Calculations on LaCuOS (P4/nmm) with PBE (remark: without LO-TO splitting) yield a highest optical phonon frequency at Γ of 450 cm-1.
Calculations on Cd4S3Te (P3m1) (biaxially strained by -2.4% in the (0001) plane) with PBEsol (remark: without LO-TO splitting) yield a highest optical phonon frequency at Γ of 300 cm-1.
Calculations on L12 Ni3Ge with PBEsol (remark: without LO-TO splitting) yield a highest optical phonon frequency at Γ of 301 cm-1.
With LDA, we obtain for NbNiSi (F-43m) (at 1.5 GPa) (remark: without LO-TO splitting) a highest optical phonon frequency at Γ of 319 cm-1.
With MACE-MPA-0 (machine-learned potential), we obtain for Co2NiAg (Pmm2) (remark: without LO-TO splitting) a highest optical phonon frequency at Γ of 241 cm-1.
With PET-OMAD-S (machine-learned potential), we obtain for Ti4HfCN4 (R3m) (remark: without LO-TO splitting) a highest optical phonon frequency at Γ of 670 cm-1.
With PET-OMat-S (machine-learned potential), we obtain for AgIn (P4/mmm) (biaxially strained by +1.2% in the (001) plane) (remark: without LO-TO splitting) a highest optical phonon frequency at Γ of 113 cm-1.
Calculations on a sheet of MoS2 (+0.8% uniaxial strain in its plane, at right angles to a shortest lattice vector) with PBE (remark: without LO-TO splitting) yield a highest optical phonon frequency at Γ of 458 cm-1.